Simulation summary

When palmierite-type Sr3V2O8 (-0.75% uniaxial deformation along [1-100]) is calculated with r²SCAN, the energy relative to the unstrained cell is 0.308 meV/atom and the uniaxial stress, positive in tension is -0.731 GPa.

When Nb ((110) biaxial strain, ε_∥ = +1.6%, ε_⊥ = 0) is calculated with MACE-MPA-0 (machine-learned potential), the energy relative to the unstrained cell is 8.814 meV/atom and the mean in-plane stress, positive in tension is 4.646 GPa.

When Mg2GeSiO6 (Cc, #9) (-2.4% uniaxial deformation along [001]) is calculated with MACE-MPA-0 (machine-learned potential), the energy relative to the unstrained cell is 3.762 meV/atom and the uniaxial stress, positive in tension is -4.594 GPa.

When antiperovskite Ca3SnO (Pm-3m) (+0.75% biaxial strain in the (110) plane) is calculated with SevenNet-l3i5 (machine-learned potential), the energy relative to the unstrained cell is 0.888 meV/atom and the mean in-plane stress, positive in tension is 0.825 GPa.

We ran LDA on the strontium magnesium tin selenide SrMgSn2Se4 (Cmmm, #65) ((100) biaxial strain, ε_∥ = +3%, ε_⊥ = 0) and found that its energy relative to the unstrained cell is 18.01 meV/atom and its mean in-plane stress, positive in tension is 3.644 GPa.

We ran rVV10 on α-CF4 (biaxial ε_∥ = +1%, (001) plane) and found that its energy relative to the unstrained cell is 0.131 meV/atom and its mean in-plane stress, positive in tension is 0.163 GPa.

We ran r²SCAN+rVV10 on MoSeTe (Cm) (-1.5% biaxial strain in the (100) plane) and found that its energy relative to the unstrained cell is 6.459 meV/atom and its mean in-plane stress, positive in tension is -2.896 GPa.

When TiCuB (P-3m1) (+1.5% biaxial strain in the (0001) plane) is calculated with PET-MAD-S 1.6 (machine-learned potential), the energy relative to the unstrained cell is 4.393 meV/atom and the mean in-plane stress, positive in tension is 3.948 GPa.

When SiO2 (P2_12_12_1, #19) (biaxial ε_∥ = -1%, (001) plane) is calculated with Tersoff (force field), the energy relative to the unstrained cell is 0.635 meV/atom and the mean in-plane stress, positive in tension is -0.681 GPa.

When the strontium magnesium phosphide Sr3Mg2P4 (C2/m, #12) ((100) biaxial strain, ε_∥ = +2%, ε_⊥ = 0) is calculated with PBEsol, the energy relative to the unstrained cell is 6.998 meV/atom and the mean in-plane stress, positive in tension is 2.357 GPa.

We ran GFN1-xTB (tight binding) on the gallium aluminum arsenide Ga4AlAs5 (I-4, #82) (biaxial ε_∥ = +1.5%, (001) plane) and found that its energy relative to the unstrained cell is 2.441 meV/atom and its mean in-plane stress, positive in tension is 1.109 GPa.

We ran GFN1-xTB (tight binding) on CuAu-ordered InGaP2 (P-4m2, #115) ((001) biaxial strain, ε_∥ = +2.4%, ε_⊥ = 0) and found that its energy relative to the unstrained cell is 12.84 meV/atom and its mean in-plane stress, positive in tension is 3.378 GPa.

When Sc4P3S (Cmmm, #65) ((100) biaxial strain, ε_∥ = +1.6%, ε_⊥ = 0) is calculated with SevenNet-0 (machine-learned potential), the energy relative to the unstrained cell is 5.873 meV/atom and the mean in-plane stress, positive in tension is 3.053 GPa.

When SnC2O4 (C2/c) (-1.5% biaxial strain in the (001) plane, other dimensions held) is calculated with rev-vdW-DF2, the energy relative to the unstrained cell is 1.696 meV/atom and the mean in-plane stress, positive in tension is -0.967 GPa.

We ran PET-MAD-S 1.6 (machine-learned potential) on the francium palladium fluoride Fr2PdF5 (P4/mmm, #123) (biaxial ε_∥ = -0.5%, (001) plane) and found that its energy relative to the unstrained cell is 0.143 meV/atom and its mean in-plane stress, positive in tension is -0.209 GPa.

We ran r²SCAN on the magnesium zinc oxide Mg2Zn3O5 (Imm2, #44) (biaxial ε_∥ = -4.5%, (001) plane) and found that its energy relative to the unstrained cell is 18.50 meV/atom and its mean in-plane stress, positive in tension is -5.802 GPa.

When CaCuO2 (Cmmm) (+0.5% uniaxial strain along [001]) is calculated with HSE06, the energy relative to the unstrained cell is 0.186 meV/atom and the uniaxial stress, positive in tension is 0.972 GPa.

When Co2Cu5Ni5 (C2/m) (+1.5% biaxial strain in the (001) plane) is calculated with EAM (force field), the energy relative to the unstrained cell is 2.681 meV/atom and the mean in-plane stress, positive in tension is 2.405 GPa.

We ran r²SCAN on the calcium gold antimonide CaAuSb (P6_3mc, #186) (biaxial ε_∥ = +2.4%, (10-10) plane) and found that its energy relative to the unstrained cell is 7.135 meV/atom and its mean in-plane stress, positive in tension is 1.858 GPa.

When Fe7Al intermetallic (I4/mmm, #139) (biaxial ε_∥ = +3.6%, (001) plane) is calculated with PBEsol, the energy relative to the unstrained cell is 14.12 meV/atom and the mean in-plane stress, positive in tension is 5.577 GPa.

We ran PET-OMat-S (machine-learned potential) on TiTaIrNi5 intermetallic (Pmm2, #25) (biaxial ε_∥ = -0.5%, (010) plane) and found that its energy relative to the unstrained cell is 0.688 meV/atom and its mean in-plane stress, positive in tension is -1.753 GPa.

We ran vdW-DF-C09 on elpasolite Cs2AgBiCl6 (biaxial ε_∥ = -2.25%, (001) plane) and found that its energy relative to the unstrained cell is 7.060 meV/atom and its mean in-plane stress, positive in tension is -1.758 GPa.

When the cadmium mercury zinc telluride CdHgZn2Te4 (Pm, #6) ((001) biaxial strain, ε_∥ = +2.4%, ε_⊥ = 0) is calculated with Stillinger-Weber (force field), the energy relative to the unstrained cell is 11.71 meV/atom and the mean in-plane stress, positive in tension is 2.436 GPa.

When HfS2Br2 (C2/m, #12) (biaxial ε_∥ = +4.5%, (001) plane) is calculated with r²SCAN+D3(BJ) (remark: doubtful: two programs disagree under rev-vdW-DF2), the energy relative to the unstrained cell is 28.67 meV/atom.

We ran r²SCAN on In4GaP3As2 (Imm2, #44) (biaxial ε_∥ = -1%, (001) plane) and found that its energy relative to the unstrained cell is 1.633 meV/atom and its mean in-plane stress, positive in tension is -0.989 GPa.

When Ge7C (Pmm2) (+3% biaxial strain in the (010) plane) is calculated with PET-OMat-S (machine-learned potential), the energy relative to the unstrained cell is 17.11 meV/atom and the mean in-plane stress, positive in tension is 4.179 GPa.

When Si7Ge2Sn5 (R3m, #160) (biaxial ε_∥ = -0.8%, (10-10) plane) is calculated with PET-OMat-S (machine-learned potential), the energy relative to the unstrained cell is 1.360 meV/atom and the mean in-plane stress, positive in tension is -1.026 GPa.

We ran r²SCAN on the manganese rhodium tungsten oxide MnRh2WO8 (Cmmm, #65) (biaxial ε_∥ = -2.4%, (100) plane) (remark: doubtful) and found that its energy relative to the unstrained cell is 23.16 meV/atom.

When Ga2AlPAs2 (Imm2, #44) (biaxial ε_∥ = -2%, (010) plane) is calculated with PBEsol, the energy relative to the unstrained cell is 9.120 meV/atom and the mean in-plane stress, positive in tension is -3.300 GPa.

We ran PET-MAD-S 1.6+D3(BJ) (machine-learned potential) on Te (P3_121, #152) (shear strain of +3.6% between the [11-20] and [1-100] directions) and found that its energy relative to the unstrained cell is 1.432 meV/atom and its shear stress is 0.331 GPa.

We ran rev-vdW-DF2 on Cd4GeSiO8 (P2/m, #10) ((010) biaxial strain, ε_∥ = +2.4%, ε_⊥ = 0) and found that its energy relative to the unstrained cell is 15.29 meV/atom and its mean in-plane stress, positive in tension is 8.205 GPa.

We ran SevenNet-0 (machine-learned potential) on Mn3Ge (P63/mmc) (+2.4% uniaxial strain along [1-100]) and found that its energy relative to the unstrained cell is 2.365 meV/atom and its uniaxial stress, positive in tension is 2.640 GPa.